DFT results

cubic Fe$_{3}$GaB in Pm$\bar{3}$m, alternating spin-up and spin-down (111) planes / WC (remark: doubtful: it includes the strain energy of another functional's geometry) / relative energy vs. the run started from ferromagnetic order: 54.85 meV per Fe atom
HgSnSe2 in R-3m / DFT-LDA (remark: without LO-TO splitting) / highest phonon wavenumber at q = 0 (without LO–TO splitting): 141 cm⁻¹
CsSrBr3 in Pnma, +3% biaxial strain in the (001) plane / GGA-PBE / volume per atom: 43.3 Å³ per atom
InGaSe2 in R3m, +2.4% uniaxial strain along [11-20] / PBE+D3(BJ) / ⟨ε$_{⊥}$⟩: -0.649 %